Simulation summary

At the r2SCAN level, the Rhᵢ defect in monoclinic HfO₂ (P2₁/c) (net spin 1 μB at charge +2 and 0 μB at charge +1) (remark: such values missed their lab check) shows a PL band width W(0 K) for electron capture by the +2 state of 0.49 eV.